zincblende cadmium telluride, H interstitial (H_i), defect charge of -1 by r²SCAN (remark: such values missed their lab check, which had only other elements) -> initial-state Cd 3d binding-energy shift from the perfect crystal (mean over 2 atoms 5.4 Å from the defect's centre, the lower in value of 2 sorts there) -0.28 eV, initial-state Cd 3d binding-energy shift from the perfect crystal (one atom 5.4 Å from the defect's centre, the higher in value of 2 sorts there) -0.21 eV